Simulation summary

compound  symmetry  case  measured  method  remark  result
Mg3PtPd2Zn3  P-62m  -  -  MS2  -  N(E) within ~0.4 eV of EF 0.335 states/eV per atom
HfZrVTe2Se4  P1  -  -  rVV10  -  N(E) within ~0.4 eV of EF 0.506 states/eV per atom; DOS spin polarization near EF 60.19 %; maximum local spin moment 1.453 Bohr magnetons; mixing energy relative to HfZrVTe6 and HfZrVSe6 in the R3 structure 6.021 meV atom⁻¹
TiAl3N4  I4/mmm  Pb on the Ti site, 20% Pb substitution  -  r2SCAN  -  N(E) within ~0.4 eV of EF 0.266 states/eV per atom
Zr4NiZn3  P4/mmm  -  -  r2SCAN+SOC  -  N(E) within ~0.4 eV of EF 0.739 states/eV per atom
Ta2Ru  Cmcm  neutral Ru-on-Ta antisite (next to 6 Ru and 8 Ta), 36-atom cell  -  PBEsol  -  N(E) within ~0.4 eV of EF 0.752 states/eV per atom
La5Pd2Al  Fmmm  -  -  rev-vdW-DF2  -  N(E) within ~0.4 eV of EF 1.181 states/eV per atom
CaHf5Al2N2  P-1  dopants far apart  -  optB88-vdW  -  N(E) within ~0.4 eV of EF 0.575 states/eV per atom
TiSnSe4  P2/c  Te substituting for Se (next to 2 Sn and 1 Ti), 6.25% Te  -  rVV10  -  N(E) within ~0.4 eV of EF 0.406 states/eV per atom
YRuCu  C2/m  Ca on the Y site, 1/12 substitution  -  r2SCAN+SOC  -  N(E) within ~0.4 eV of EF 0.600 states/eV per atom
TiNi2Ga  P4/mmm  neutral Ga antisite on the Ni site, periodic cell with 32 atoms  -  vdW-DF2  -  N(E) within ~0.4 eV of EF 0.754 states/eV per atom
Ta2Nb4Si5  C2/c  neutral Si monovacancy (next to 5 Nb, 3 Si and 2 Ta), periodic cell with 44 atoms  -  HSE06  -  N(E) within ~0.4 eV of EF 0.379 states/eV per atom
Ga2Al2N3As  P1  Ge on the As site (next to 1 Al and 3 Ga), 1/4 substitution  -  r2SCAN+D3(BJ)-ATM  -  N(E) within ~0.4 eV of EF 0.044 states/eV per atom
InAlAsSb  Pmmn  neutral Al antisite on the Sb site, periodic cell with 32 atoms  -  LDA  -  N(E) within ~0.4 eV of EF 0.387 states/eV per atom
IrRh6Co7  P3m1  Cu on the Co site (site 7 of 7), 4.76% Cu substitution  -  PBEsol  -  N(E) within ~0.4 eV of EF 1.261 states/eV per atom; DOS spin polarization near EF -7.24 %; net μ_spin per cell 38.9 Bohr magnetons; maximum local spin moment 1.814 Bohr magnetons
ZrPdSb  Pnma  -  -  LDA  -  N(E) within ~0.4 eV of EF 0.520 states/eV per atom
Cu3AsS4  P-43m  Se on the As site, 1/4 substitution  -  LDA  -  N(E) within ~0.4 eV of EF 0.426 states/eV per atom
HfGaAl2  I4/mmm  -  -  r2SCAN  -  N(E) within ~0.4 eV of EF 0.282 states/eV per atom
MgAuAg3  C2/c  Cu on the Mg site, 1/6 substitution  -  AM05  -  N(E) within ~0.4 eV of EF 0.265 states/eV per atom
Hf6NiSe2  P31m  -  -  PBEsol  -  N(E) within ~0.4 eV of EF 0.605 states/eV per atom
MnCo2Sn  Fm-3m  -  ordered moment = 3.6 μB (L2_1, for Mn)  SOGGA  -  N(E) within ~0.4 eV of EF 0.491 states/eV per atom; DOS spin polarization near EF 41.72 %; maximum local spin moment 3.168 Bohr magnetons
cubic Laves phase YbCo2  -  neutral Yb monovacancy, periodic cell with 24 atoms  -  PBEsol+SOC  4f moments left out  N(E) within ~0.4 eV of EF 1.296 states/eV per atom; net μ_spin per cell 20.6 Bohr magnetons; maximum local spin moment 1.499 Bohr magnetons; largest orbital moment magnitude on any atom 0.109 Bohr magnetons
Sc4Rh2PtGa  R-3m  neutral Sc monovacancy (14-fold site), periodic cell with 32 atoms  -  PBEsol  -  N(E) within ~0.4 eV of EF 0.536 states/eV per atom
Ca2Ir2GaSi  P4mm  neutral O interstitial, periodic cell with 24 atoms  -  LDA  -  N(E) within ~0.4 eV of EF 0.402 states/eV per atom
fcc rhodium  -  Sn on a lattice site, 1/27 substitution  -  PBEsol  -  N(E) within ~0.4 eV of EF 1.386 states/eV per atom